[DFT-HSE06] α-gallium mononitride, nitrogen on the gallium site (N(Ga)), charge -1, spin 1/2, about Cs symmetry, nucleus: Ga with 4 N at 1.86 to 1.97 Å, 3.45 Å from the atom with the most spin: CQ(⁶⁹Ga) = -27.3 MHz, η = 0.11, Voronoi atomic spin population ρ = 0.001 electrons, d-orbital spin population in the atom's PAW sphere = 0.001 electrons